compound & symmetry & system & theory & remark & typical dNN(Cu–Cu) [Å] & typical dNN(Cu→Hf) [Å] & typical dNN(Cu→N) [Å] & typical dNN(Hf–Hf) [Å] & typical dNN(Hf→N) [Å] & typical dNN(N–N) [Å] \\
\hline
HfN & #225 & random substitution of hafnium by copper, 12.0 per 100 lattice sites, or 24% of the Hf sites & PBEsol & the lattice partly rebuilt itself on relaxing; not fully relaxed & 2.58 & 2.74 & 1.93 & 3.12 & 2.14 & 2.98 \\